First-principles data

* Ag4NiCo2MnO8 [P2/m]: r²SCAN+U shear modulus 51 GPa, Young's modulus 138 GPa